Simulation summary

According to r2SCAN ΔSCF on HSE06 geometries, a Hf atom (bonded to 5 O at 2.00 to 2.63 Å and 1 Hf at 3.24 Å; 1.7 Å from the defect's centre; 1.1 Å into the monoclinic HfO2 from the interface) at an O vacancy (charge 0; 0.7 Å into the monoclinic HfO2 from the interface) in a stack of m-HfO2(001) on a-SiO2 (remark: atoms' shifts narrowly missed their lab check; one small model of the interface; the frozen core made Hf's shifts 21% too large in test molecules) has a defect-induced shift in the Hf 4f binding energy of the same atom of -0.58 eV.